DFT results

C3CrNbVW in Pm | HSEsol (remark: doubtful: it includes the strain energy of another functional's geometry) | excess enthalpy over a mechanical mixture of R3m WNbV2C3 and R3m WNbCr2C3 80.52 meV per atom